{"formula": "Pd5Ag2Te", "sg": "#107", "xc": "r²SCAN", "D_calc [g/cc]": 11}
{"formula": "Mg6Pd5Pt", "sg": "#65", "xc": "r²SCAN", "remark": "elastically unstable", "D_calc [g/cc]": 7.72}
{"formula": "Pb(XeF2)3(AsF6)2", "sg": "#12", "xc": "r²SCAN+rVV10", "D_calc [g/cc]": 4.65}
{"formula": "AgCoF4", "sg": "#65", "xc": "r²SCAN+U", "D_calc [g/cc]": 4.86}
{"formula": "LiAg", "sg": "#141", "xc": "r²SCAN", "remark": "elastically unstable", "D_calc [g/cc]": 5.80, "expt.": "LiAg (CsCl type, Pm-3m): density = 5.99 g/cm³"}
{"formula": "C6H8AuN3", "sg": "#12", "xc": "r²SCAN+rVV10", "D_calc [g/cc]": 2.94}
{"formula": "BaRuZn3", "sg": "#74", "xc": "r²SCAN", "D_calc [g/cc]": 6.50}
{"formula": "Fe2Al9", "sg": "#14", "xc": "r²SCAN", "D_calc [g/cc]": 3.57}
{"formula": "MgZn2Ga5", "sg": "#71", "xc": "r²SCAN", "D_calc [g/cc]": 5.85}
{"formula": "Sr2IrPt3Sb4", "sg": "#115", "xc": "r²SCAN", "D_calc [g/cc]": 10.3}
{"formula": "Ba2TiGe2O8", "sg": "P4bm", "xc": "r²SCAN", "D_calc [g/cc]": 4.80, "expt.": "density = 4.89 g/cm³ (fresnoite type, powder, X-ray)"}
{"formula": "RbAg3Te2", "sg": "C2/m", "xc": "r²SCAN+rVV10", "remark": "elastically unstable", "D_calc [g/cc]": 6.55}
{"formula": "Ba2Rh3", "sg": "P-3m1", "xc": "r²SCAN+rVV10", "D_calc [g/cc]": 6.21}
{"formula": "La6Sn2Si", "sg": "Amm2", "xc": "r²SCAN", "D_calc [g/cc]": 6.30}
{"formula": "Co3(PO4)4", "sg": "#14", "xc": "r²SCAN+U", "D_calc [g/cc]": 3.07}
{"formula": "CsPO3", "sg": "#62", "xc": "r²SCAN", "D_calc [g/cc]": 3.55}
{"formula": "Ag2MnV2Se6", "sg": "C2/m", "xc": "r²SCAN", "D_calc [g/cc]": 5.48}
{"formula": "NaNbO3", "sg": "#33", "xc": "r²SCAN", "D_calc [g/cc]": 4.60, "expt.": "NaNbO3 (Pbcm): density = 4.57 g/cm³ (theoretical (X-ray) density)"}
{"formula": "(NH4)2V3O8", "sg": "P4bm", "xc": "r²SCAN+U+rVV10", "D_calc [g/cc]": 2.46}
{"formula": "Ga2SnS4", "sg": "#66", "xc": "r²SCAN", "D_calc [g/cc]": 4.01}
{"formula": "Mg2Te2O7", "sg": "#8", "xc": "r²SCAN", "remark": "elastically unstable", "D_calc [g/cc]": 4.76}
{"formula": "Y3Co2Al5", "sg": "#127", "xc": "r²SCAN", "D_calc [g/cc]": 4.65}
{"formula": "Co2Nb2O7", "sg": "#12", "xc": "r²SCAN+U", "D_calc [g/cc]": 4.69}
{"formula": "BaAu2BiSb", "sg": "#129", "xc": "r²SCAN+rVV10", "D_calc [g/cc]": 10.5}